Simulation summary

compound, theory, result
"Mo(110) (Im-3m)/YScO3(001) (Pnma) interface, lattice match 2", r²SCAN+rVV10, shortest distance across 2.21 Å; interface dipole 1.92 eV
Cd(0001) (P63/mmc)/CdAs2(100) (I4122) interface, r²SCAN+rVV10, shortest distance across 2.71 Å; interface dipole 0.357 eV
Cd(0001) (P63/mmc)/NaErS2(0001) (R-3m) interface, r²SCAN+rVV10, shortest distance across 2.85 Å; interface dipole 1.97 eV
Fm-3m Ag(111) on I-42d CuAlSe2(103), r²SCAN+rVV10, shortest distance across 2.55 Å; interface dipole -0.653 eV
HfO2(010) (Pbca)/SiO2(10-10) (P3221) interface, r²SCAN+rVV10, shortest distance across 1.64 Å
"NbIr(100) (P4/mmm)/Bi2O2Te(103) (I4/mmm) interface, lattice match 2", r²SCAN+rVV10, shortest distance across 2.00 Å; interface dipole -0.238 eV
CrB(111) (Cmcm)/CuAlS2(101) (I-42d) interface, r²SCAN+rVV10, shortest distance across 1.96 Å; interface dipole 0.339 eV
PrMg(100) (Pm-3m)/Cu2MgSiS4(010) (Pmn21) interface, r²SCAN+rVV10, shortest distance across 2.75 Å; interface dipole -1.28 eV
Na(100) (Im-3m)/KSnAs(10-10) (P63mc) interface, r²SCAN+rVV10, shortest distance across 2.91 Å; interface dipole -0.282 eV
"Pm-3m LaZn(110) on P-4m2 CdZnTe2(100) [zincblende (110)], fit 3", r²SCAN+rVV10, shortest distance across 2.60 Å; interface dipole -1.10 eV
P6/mmm NbAu2(10-10) on I41/amd GdVO4(100), r²SCAN+rVV10, shortest distance across 1.93 Å; interface dipole -0.439 eV
Fm-3m Al(100) on Pa-3 MgTe2(100), r²SCAN+rVV10, shortest distance across 2.57 Å; interface dipole -0.812 eV
NiS(02-21) (R3m)/AgAlTe2(101) (I-42d) interface, r²SCAN+rVV10, shortest distance across 2.29 Å; interface dipole 0.297 eV
Nb(110) (Im-3m)/GaSb(110) (F-43m) interface, r²SCAN+rVV10, shortest distance across 2.64 Å; interface dipole 0.385 eV
Fm-3m TiN(100) on P63mc AlN(10-10), r²SCAN+rVV10, shortest distance across 1.97 Å; interface dipole -0.856 eV
TiSi(001) (Pnma)/Na2O(110) (Fm-3m) interface, r²SCAN+rVV10, shortest distance across 1.79 Å; interface dipole 2.37 eV
Fm-3m Au(111) on P63/m Ba4Ta2O9(0001), r²SCAN+rVV10, shortest distance across 3.41 Å; interface dipole 1.62 eV
PtSn(10-10) (P63/mmc)/SiSe2(010) (Ibam) interface, r²SCAN+rVV10, shortest distance across 3.55 Å; interface dipole 0.0894 eV
MoSi2(001) (I4/mmm)/SiC(110) (F-43m) interface, r²SCAN+rVV10, shortest distance across 1.87 Å; interface dipole -0.692 eV
ZnIn2Se4(100) (I-4)/Si(100) (Fd-3m) interface, r²SCAN+rVV10, shortest distance across 2.29 Å; interface dipole 0.760 eV
PdCoO2(01-15) (R-3m)/Sr3GeO(010) (Pnma) interface, r²SCAN+rVV10, shortest distance across 1.93 Å
Fm-3m Ag(111) on P63/mmc K3As(0001), r²SCAN+rVV10, shortest distance across 2.78 Å; interface dipole 3.03 eV
"PdSi(101) (Pnma)/YOF(0001) (R-3m) interface, lattice match 2", r²SCAN+rVV10, shortest distance across 2.52 Å; interface dipole 0.370 eV
Cr3C2(001) (Pnma)/Si2N2O(110) (Cmc21) interface, r²SCAN+rVV10, shortest distance across 1.94 Å; interface dipole 0.196 eV